Calculated properties

Ir6 Mo1 Ta1 (P6̄m2) / MACE-MPA-0 (machine-learned potential) / formation energy -0.47 eV/atom
Hf2TaSnS8 (P3m1) / r²SCAN+rVV10 / formation energy -1.38 eV/atom
Ge4 Mn1 Ni3 Sc2 (P4̄m2) / DFT-PBEsol / formation energy -0.58 eV/atom
O1 Sn2 Zr2 (P4/mmm) / DFT (r2SCAN) / formation energy -0.86 eV/atom
BaSrSc4O8 (P1) / DFT (r2SCAN) (remark: doubtful: it includes the strain energy of another functional's geometry) / formation energy -3.45 eV/atom
VSi₂ (vanadium disilicide) (Pnma) / DFT-PBEsol / formation energy -0.43 eV/atom; vs experimental value: VSi2 (P6222): formation enthalpy = -125.52 kJ/mol (298 K)
ordered Nb₂In₀.₅Al₀.₅C (P6̄m2) / DFT-PBEsol / formation energy -0.55 eV/atom
Ga7P2N2Sb3 (R3m) / PET-OMat-S (machine-learned potential) / formation energy 0.01 eV/atom